[harmonic transition-state theory on RPBE//rev-vdW-DF2] reaction step from RuCl₂(CO)₃* and SiH₃* to RuCl(CO)₃* and SiH₃Cl* on the Ru(0001) facet (remark: only an estimate, as no saddle converged; a reactant or product has no intact minimum): 200 °C forward rate constant per site at unit coverages, log10(k/s⁻¹) = 1.1, 300 °C forward rate constant per site at unit coverages, log10(k/s⁻¹) = 3.0, 400 °C forward rate constant per site at unit coverages, log10(k/s⁻¹) = 4.3